DFT results

[RPBE] Y diffusion in bulk hcp Ru (remark: the same calculation in r2SCAN missed its lab check): energy barrier for migration of the pair formed by Y on a Ru site and a Ru vacancy = 2.15 eV